First-principles data

| Compound | Space group | System | Functional | Result |
|---|---|---|---|---|
| GaB<sub>2</sub>N<sub>3</sub> | Amm2 | - | hybrid DFT (HSE06) | hole effective mass (harmonic mean over directions) 1.907 m₀ |
| Pd<sub>2</sub>SrGe<sub>2</sub>(100) slab | I4/mmm | 6.6 Å slab | DFT (PBEsol) | surface energy 1.0 J m⁻² |
| Ga<sub>2</sub>CuTe<sub>4</sub> | - | slab model of the (101) surface, ~10 Å thick, indexed on the ordered crystal's axes, outermost Te replaced by S | AM05 | WF 5.4 eV |
| Al<sub>4</sub>Mo<sub>11</sub>Nb | I-42m | neutral Nb antisite on the Mo site (NbMo) (site 1 of 3), 32-atom simulation cell | WC | electronic DOS in a window of about ±0.4 eV centered on the Fermi energy 0.425 states/eV per atom |
| PdCu<sub>2</sub>Pt<sub>3</sub>Rh<sub>3</sub>Ti<sub>3</sub> | P-1 | - | DFT (PBEsol) | compression modulus 237 GPa |
| SnZnCrSe4 | Imma | In substituting for Sn, 1 in 4 | DFT (r2SCAN) | electronic DOS in a window of about ±0.4 eV centered on the Fermi energy 0.281 states/eV per atom; spin polarisation near the Fermi level 35.91 %; total magnetization of the cell 11.75 μB; highest spin moment of any atom 3.161 μB |
| GaCuHfSc | F-43m | - | MACE-MPA-0 (machine-learned potential) | formation energy from the elements -0.3 eV per atom |
| Nb<sub>3</sub>Ta<sub>5</sub>C<sub>2</sub>N<sub>2</sub> | P3m1 | substitutional Sb on the Nb site (SbNb) (site 1 of 3), substitution level 1/12 | DFT (PBEsol) | electronic DOS in a window of about ±0.4 eV centered on the Fermi energy 0.383 states/eV per atom |